Computed values

| compound | symmetry | functional | root-mean-square displacement of Pb along one axis at 298 K [Å] | root-mean-square displacement of Pd along one axis at 298 K [Å] | root-mean-square displacement of Cl along one axis at 298 K [Å] |
|---|---|---|---|---|---|
| Pb2PdCl6 | P21/c, No. 14 | r2SCAN+rVV10 | 0.145 | 0.118 | 0.149 |